{"formula": "cubic RuAl (ruthenium monoaluminide)", "sg": "#221", "case": "H at a vacancy of Ru near Ru on Al's site", "xc": "r2SCAN meta-GGA", "remark": "it's magnetic in only some functionals", "distance from the H defect atom to the nearest Ru site of the perfect lattice [Å]": 1.30}